Computed values

We ran r2SCAN ΔSCF on HSE06 geometries on a Ge atom (bonded to 3 Si at 2.39 to 2.48 Å; 2.0 Å from the defect's centre; 7.8 Å into the Si0.5Ge0.5 from the other interface) at a Si vacancy (charge -2; 7.7 Å into the Si0.5Ge0.5 from the interface) in a stack of Si<sub>0.5</sub>Ge<sub>0.5</sub> grown pseudomorphically on Si(001) (remark: atoms' shifts narrowly missed their lab check; one small model of the interface; not converged with the cell's size) and found that its Ge 2p binding energy minus its average over interior sites of the Si<sub>0.5</sub>Ge<sub>0.5</sub> without the defect is -1.05 eV.